Computed values

We ran HSE06 on r2SCAN geometries on a Zn atom (neighbours O at 1.88, 1.91, 2.04 and 2.12 Å; nearest metal Zn at 2.80 Å; 2.62 Å from the defect) at an O vacancy (charge +1; the missing O was bonded to 1 Ga and 2 Zn; nearest metals Ga at 1.6 Å, Zn at 1.7 Å, Zn at 2.6 Å, Ga at 3.0 Å and Zn at 3.7 Å) in amorphous oxide with a metal composition of In:Ga:Zn = 1:3:6 (remark: a learned potential made the glass; this form is never the stable one in HSE06) and found that its net s spin on the atom (in its PAW sphere) is -0.001 electrons, its net p spin on the atom (in its PAW sphere) is -0.001 electrons and its net d spin on the atom (in its PAW sphere) is 0.001 electrons.

When a Zn atom (neighbours O at 1.95, 1.97, 1.98 and 2.03 Å; H at 1.67 Å; nearest metal In at 3.04 Å; 1.67 Å from the defect) at interstitial H (charge 0; as H on metal; nearest metals Zn at 1.7 Å, Zn at 2.3 Å, Ga at 2.9 Å, Ga at 3.2 Å and Ga at 3.3 Å) in amorphous oxide with a metal composition of In:Ga:Zn = 3:2:1 is calculated with LAK on r2SCAN geometries (remark: a learned potential made the glass; the structure isn't a minimum in HSE06; this form is never the stable one in HSE06), the net s spin on the atom (in its PAW sphere) is -0.006 electrons, the net p spin on the atom (in its PAW sphere) is 0.003 electrons and the net d spin on the atom (in its PAW sphere) is 0.127 electrons.

When an In atom (neighbours O at 2.08, 2.13, 2.13, 2.22 and 2.39 Å; nearest metal Zn at 3.13 Å; 2.81 Å from the defect) at an O vacancy holding one H (charge 0; as H on metal; the missing O was bonded to 3 In and 1 Ga; nearest metals In at 1.9 Å, Zn at 2.1 Å, In at 2.3 Å, Ga at 3.0 Å and Ga at 3.5 Å) in InGaZnO₄ (amorphous, low density, 5.53 g/cm³) is calculated with r2SCAN (remark: a learned potential made the glass; this form is never the stable one in HSE06), the net s spin on the atom (in its PAW sphere) is 0.010 electrons, the net p spin on the atom (in its PAW sphere) is 0.005 electrons and the net d spin on the atom (in its PAW sphere) is 0.001 electrons.

We ran LAK on r2SCAN geometries on a Zn atom (neighbours O at 1.90, 1.95 and 1.96 Å; nearest metal Ga at 2.88 Å; 1.91 Å from the defect) at an O vacancy (charge +1; the missing O was bonded to 1 Ga and 3 Zn; nearest metals Ga at 1.8 Å, Zn at 1.9 Å, Zn at 2.4 Å, Zn at 2.4 Å and Zn at 3.3 Å) in amorphous oxide with a metal composition of In:Ga:Zn = 2:1:3 (remark: a learned potential made the glass; it may ionize in a larger cell; this form is never the stable one in HSE06) and found that its net s spin on the atom (in its PAW sphere) is 0.029 electrons, its net p spin on the atom (in its PAW sphere) is 0.040 electrons and its net d spin on the atom (in its PAW sphere) is 0.010 electrons.

When an O atom (neighbours Ga at 1.93 Å (which has 5 O), Ga at 1.93 Å (5 O), In at 2.09 Å (5 O); 3.69 Å from the defect) at an O vacancy (charge +1; the missing O was bonded to 1 In, 1 Ga and 1 Zn; nearest metals In at 2.3 Å, Zn at 2.3 Å, Ga at 2.6 Å, Zn at 3.2 Å and Ga at 3.6 Å) in amorphous oxide with a metal composition of In:Ga:Zn = 1:3:2 is calculated with r2SCAN (remark: a learned potential made the glass; it may ionize in a larger cell; this form is never the stable one in HSE06), the net s spin on the atom (in its PAW sphere) is 0.006 electrons and the net p spin on the atom (in its PAW sphere) is 0.061 electrons.

When a Zn atom (neighbours O at 1.92, 1.96, 1.97 and 1.98 Å; nearest metal Ga at 2.87 Å; 4.61 Å from the defect) at an O vacancy (charge +1; the missing O was bonded to 3 Ga; nearest metals Ga at 1.6 Å, Ga at 1.9 Å, Ga at 2.1 Å, Zn at 3.2 Å and Ga at 3.2 Å) in amorphous GaZnO_x (Ga/Zn = 2/1) is calculated with HSE06 on r2SCAN geometries (remark: a learned potential made the glass; this form is never the stable one in HSE06), the net s spin on the atom (in its PAW sphere) is 0.002 electrons, the net p spin on the atom (in its PAW sphere) is 0.004 electrons and the net d spin on the atom (in its PAW sphere) is 0.003 electrons.

We ran LAK on r2SCAN geometries on a Ga atom (neighbours O at 1.79, 1.82, 1.89 and 1.90 Å; nearest metal Ga at 2.89 Å; 4.72 Å from the defect) at an O vacancy (charge +1; the missing O was bonded to 3 Ga; nearest metals Ga at 1.6 Å, Ga at 2.7 Å, Ga at 2.8 Å, Ga at 3.1 Å and Ga at 3.4 Å) in amorphous GaZnO_x (Ga/Zn = 5/1) (remark: a learned potential made the glass; this form is never the stable one in HSE06) and found that its net s spin on the atom (in its PAW sphere) is 0.001 electrons, its net p spin on the atom (in its PAW sphere) is 0.001 electrons and its net d spin on the atom (in its PAW sphere) is 0.000 electrons.

When a Ga atom (neighbours O at 1.80, 1.82, 1.85 and 1.92 Å; nearest metal Ga at 2.93 Å; 2.25 Å from the defect) at an O vacancy holding one H (charge 0; as H on metal; the missing O was bonded to 3 Ga; nearest metals Ga at 1.1 Å, Ga at 1.8 Å, Ga at 3.0 Å, Ga at 3.5 Å and Ga at 3.7 Å) in glassy Ga₂O₃ is calculated with LAK on r2SCAN geometries (remark: a learned potential made the glass; this form is never the stable one in HSE06), the net s spin on the atom (in its PAW sphere) is -0.001 electrons, the net p spin on the atom (in its PAW sphere) is -0.001 electrons and the net d spin on the atom (in its PAW sphere) is 0.002 electrons.

We ran LAK on r2SCAN geometries on an O atom (neighbours Zn at 1.89 Å (which has 4 O), Zn at 1.92 Å (4 O), Zn at 1.95 Å (4 O); 2.45 Å from the defect) at an O vacancy (charge +1; the missing O was bonded to 2 Ga and 2 Zn; nearest metals Ga at 1.7 Å, Zn at 2.4 Å, Zn at 2.7 Å, Ga at 2.9 Å and Zn at 3.3 Å) in amorphous GaZnO_x (Ga/Zn = 1/2) (remark: a learned potential made the glass; it may ionize in a larger cell; this form is never the stable one in HSE06) and found that its net s spin on the atom (in its PAW sphere) is 0.006 electrons and its net p spin on the atom (in its PAW sphere) is 0.056 electrons.

We ran LAK on r2SCAN geometries on a Zn atom (neighbours O at 1.88, 1.93 and 2.26 Å; H at 1.67 and 1.69 Å; nearest metal Ga at 2.78 Å; 1.67 Å from the defect) at an O vacancy holding two H (charge +1; as two H on metals; the missing O was bonded to 1 In and 3 Zn; nearest metals Zn at 1.8 Å, Zn at 2.1 Å, In at 2.1 Å, Zn at 2.6 Å and Zn at 3.5 Å) in amorphous oxide with a metal composition of In:Ga:Zn = 1:1:2 (remark: a learned potential made the glass; this form is never the stable one in HSE06) and found that its net s spin on the atom (in its PAW sphere) is -0.014 electrons, its net p spin on the atom (in its PAW sphere) is -0.012 electrons and its net d spin on the atom (in its PAW sphere) is 0.109 electrons.

We ran HSE06 on r2SCAN geometries on a Ga atom (neighbours O at 1.84, 1.86, 1.90, 1.97 and 2.24 Å; nearest metal Zn at 2.95 Å; 4.84 Å from the defect) at an O vacancy (charge +1; the missing O was bonded to 2 Ga and 1 Zn; nearest metals Ga at 1.7 Å, Zn at 2.0 Å, Ga at 2.6 Å, Zn at 3.4 Å and Ga at 3.5 Å) in amorphous oxide with a metal composition of In:Ga:Zn = 1:2:1 (remark: a learned potential made the glass; this form is never the stable one in HSE06) and found that its net s spin on the atom (in its PAW sphere) is 0.005 electrons, its net p spin on the atom (in its PAW sphere) is 0.004 electrons and its net d spin on the atom (in its PAW sphere) is 0.001 electrons.

When an In atom (neighbours O at 2.00, 2.05, 2.13 and 2.18 Å; nearest metal Zn at 3.15 Å; 2.49 Å from the defect) at an O vacancy (charge +1; the missing O was bonded to 1 In and 3 Zn; nearest metals Zn at 1.5 Å, Zn at 2.1 Å, In at 2.5 Å, Zn at 3.5 Å and Ga at 3.6 Å) in amorphous oxide with a metal composition of In:Ga:Zn = 2:1:2 is calculated with LAK on r2SCAN geometries (remark: a learned potential made the glass; it may ionize in a larger cell; this form is never the stable one in HSE06), the net s spin on the atom (in its PAW sphere) is 0.009 electrons, the net p spin on the atom (in its PAW sphere) is 0.011 electrons and the net d spin on the atom (in its PAW sphere) is 0.007 electrons.

When a Zn atom (neighbours O at 1.98, 2.00, 2.01 and 2.18 Å; nearest metal Zn at 2.71 Å; 3.96 Å from the defect) at interstitial H (charge 0; as H on metal; nearest metals Zn at 1.7 Å, Zn at 1.7 Å, Ga at 2.9 Å, Zn at 3.0 Å and Zn at 3.1 Å) in amorphous GaZnO_x (Ga/Zn = 1/5) is calculated with r2SCAN (remark: a learned potential made the glass; the structure isn't a minimum in HSE06; this form is never the stable one in HSE06), the net s spin on the atom (in its PAW sphere) is -0.002 electrons, the net p spin on the atom (in its PAW sphere) is 0.000 electrons and the net d spin on the atom (in its PAW sphere) is 0.004 electrons.